Simulation summary

TiNiAl$_{2}$ (space group I4/mmm) | BLYP | magnetic moment 0.3 μB per atom